Calculations on the 121Sb Mössbauer spectrum of monoclinic Ba₃Pd₂Sb₄ (C2/m) with r2SCAN+rVV10 yield a mean IS (vs. InSb) of 0.05 mm/s.